When O2Tl5 (R3m) is calculated with r2SCAN, for the best-conducting or the mean polarisation, the energy of the lowest plasmon for the best-conducting or the mean polarisation is 10.91 eV.